Simulation summary

formula & space group & system & method & remark & isotropic ⁷³Ge hyperfine constant [MHz] & ⁷³Ge axial hyperfine parameter b (defined by A∥ = a + 2b) [MHz] \\
\hline
diamond-cubic Ge & Fd-3m & Ru on Ge's site, at the measured lattice, charge -1, spin 1/2, about C3v symmetry, nucleus: Ge with 4 Ge at 2.45 Å, 4.08 Å from the atom with the most spin, mean of 3 alike & HSE & sensitive to the k-mesh; rough, as it's sensitive to the k-mesh; the isotropic part lacks core polarization & -40.4 & -1.44 \\
rutile GeO$_2$ & - & silicon–nitrogen defect pair (SiGe–NO), charge 0, spin 1/2, about C2v symmetry, nucleus: Ge with 5 O at 1.88 to 1.92 Å and 1 N at 1.93 Å, 1.93 Å from the atom with the most spin, mean of 2 alike & HSE & the isotropic part lacks core polarization & 20.4 & 0.53 \\